Computed values

| crystal | symmetry | system | functional | remark | result |
|---|---|---|---|---|---|
| amorphous SiN:H containing 20 at.% hydrogen (modeled as Si<sub>44</sub>N<sub>62</sub>H<sub>26</sub>) | - | one CO2 molecule, lowest-energy solute site in one amorphous cell, centred 1.85 Å from the nearest atom of the solute-free host, minimum solute–host separation r(O–H) = 2.11 Å | r2SCAN on r2SCAN+rVV10 geometries | not checked against measurements; the glass is a bond-switching model; for the intact gas, which may also react with the glass | E<sub>sol</sub> (vs. free gas, < 0 if bound) 0.74 eV |
| the gas-phase dissociation CoS → Co + S | - | - | B2GP-PLYP-D3(BJ)//ωB97X-D3(BJ) | not checked against measurements | 0 K bond dissociation energy 3.09 eV |
| the reaction RuO(acac)* → RuO* + acac* on Ru(0001) | - | acac: acetylacetonate | rev-vdW-DF2 | this method missed its lab check; close to its periodic image, so may depend on the cell's size; the barrier may be too low, as DFT didn't follow the whole path | activation energy (E<sub>a</sub>) relative to the adsorbed reactant state 0.76 eV |
| V_O+H+F near the interface of amorphous HfO<sub>2</sub> on amorphous InGaZn<sub>4</sub>O<sub>7</sub> | - | 0.6 Å into the a-InGaZn<sub>4</sub>O<sub>7</sub> from interface 1 | HISS | one site in one model; a nearby site is lower; a lower state of another sort isn't counted; includes a wider rearrangement of the stack; a lower structure may be missing; not checked against measurements | binding energy (positive if bound) relative to a free H atom and a free F atom (charge +2 before and after) 8.04 eV; binding energy (positive if bound) relative to a free H atom and a free F atom (Fermi level at the VBM of amorphous InGaZn4O7) 8.04 eV; binding energy (positive if bound) relative to a free H atom and a free F atom (Fermi level at mid-gap of amorphous InGaZn4O7) 8.04 eV; binding energy (positive if bound) relative to a free H atom and a free F atom (Fermi level at the CBM of amorphous InGaZn4O7) 8.04 eV |
| GaN | P6<sub>3</sub>mc, No. 186 | As substituting for Ga at an extrinsic stacking fault (ESF) on (0001), in the q = 0 charge state | PBEsol on r2SCAN geometries | not checked against measurements; a lower structure may be missing | segregation energy at the site closest to the fault plane (negative = bound) 0.010 eV; minimum segregation energy among sites near the fault, negative if attractive -0.062 eV |
| Cu(111) (clean surface) | - | Mo atom (in MoO2; bonded to 2 O, and to 3 Cu of the surface) of the adsorbed product of the step MoO2Cl* → MoO2* + Cl* (earlier: MoO2Cl2 dissociates at its bond to Cl), surface coverage 1.14 nm⁻² | r2SCAN ΔSCF on r2SCAN+rVV10 geometries | its lab check passed, but had no case like this; its calibration, in a metal, may not carry over; the product may have lower forms; about the mean of a spin-split line; less sure for a transition metal in a compound | Mo 3d5/2 XPS peak position on a Fermi-referenced binding-energy scale calibrated with one measured line 228.66 eV |
| amorphous oxide with a metal composition of In:Ga:Zn = 1:2:1 | - | O atom (bonded to 1 In and 2 Ga; 1.82 Å from the defect) at interstitial H (charge -1; as a hydroxyl; nearest metals Ga at 2.5 Å, Ga at 2.6 Å, Zn at 2.6 Å, In at 2.8 Å and Ga at 2.8 Å) | r²SCAN | such values missed their lab check; a learned potential made the glass; it may ionize in a larger cell; metals trap two of the electrons, and in HSE06 such forms are almost never as stable as charge +1 | ¹⁷O QCC (C_Q) 4.00 MHz; quadrupolar asymmetry parameter η<sub>Q</sub> 0.54 |
| single N-for-O substitution in an amorphous oxide with cation composition In:Ga:Zn = 2:3:1 | - | on a threefold O site with Ga (1.83, 1.87 Å) and In (2.16 Å) neighbors in the defect-free host, Fermi energy at the conduction band edge, with respect to ½N<sub>2</sub> and ½O<sub>2</sub> | DD-PBE0 | a learned potential made the glass; not checked against measurements, and a related check on crystals missed; one site in one model | defect formation energy, q = +1 6.43 eV; defect formation energy, q = -1 3.27 eV |
| bare Mo(110) slab | - | reaction Ru(tmm)(CO)3 → Ru(tmm)(CO)2* + CO* (Ru(tmm)(CO)3 = tricarbonyl(trimethylenemethane)ruthenium) at a full inhibitor layer of butanethiol (bound by BuSH → C4H9S* + ½ H2; 5.9 per nm²), 1.54 nm² periodic slab, gas held at 10 Pa | transition-state theory on r2SCAN+rVV10 | not checked against measurements; from a constrained structure, not a true saddle; the inhibitors move aside, over an unknown barrier; with estimated vibrations | Arrhenius activation energy referenced to the adsorbed state at 250 °C 3.03 eV; log10 of the first-order pre-exponential factor for reaction of the adsorbed species in s⁻¹ at 250 °C 10.8; log10(k/s⁻¹) from the adsorbed state at 250 °C -18.4; decadic logarithm of the reaction probability per incident molecule at 250 °C -33.3 |
| bare AlN(10-10) | - | band of the antisymmetric deformation of CH3 bonded to Si (mixed with the antisymmetric deformation of CH3 bonded to Al and Si; 4 modes per cell) at the reacting site after the step SiMe3(NMe2) → SiMe3* + NMe2*, simulation cell of 0.9 nm² | r2SCAN+rVV10 | the product may have lower forms | position of the band's lowest-lying mode in the harmonic approximation 1415 1/cm; upper end of the band's harmonic frequency range 1470 1/cm |
| wurtzite GaN containing 8.33 at.% gadolinium relative to total cations | - | (0001) growth plane, +3% biaxial strain, disorder represented by a single quasi-random Ga<sub>44</sub>Gd<sub>4</sub>N<sub>48</sub> supercell | LDA | not checked against measurements | static dielectric constant perpendicular to c at fixed strain 11.44; clamped static relative permittivity along the c axis 12.61 |
| aqueous cleavage of the Si-N bond of Si(SiH3)(NH2)2-NHSiH3 (a cluster model of silicon-rich nitride) by water | - | model with 3 extra explicit waters, reacting associatively in pure water | ωB97M-V/SMD//B3LYP-D4 | this method missed its lab check; ωB97M-V's Si-N barriers are far below those from measured etch rates | Gibbs free energy barrier at 25 °C (largest rise from the reactants or any preceding minimum) 73.4 kJ/mol; log10 of the Eyring rate constant per bond (s⁻¹) in pure water at 25 °C -0.1 |